Simulation summary

(101) surface of α-cristobalite SiO₂ with 4.9 Q³ silanols/nm², band of the bend of OH bonded to Si (mixed with the Si-O stretch of OH bonded to Si; the lower in wavenumber of 2 such; one mode per cell) at the reacting site before the step O-H* + Mo(NtBu)2(NMe2)2 → O-Mo(NtBu)2(NMe2)* + HNMe2, 1.6 nm² cell
functional: r²SCAN+rVV10
remark: such values missed their lab check in r2SCAN+rVV10
harmonic wavenumber: 906 cm-1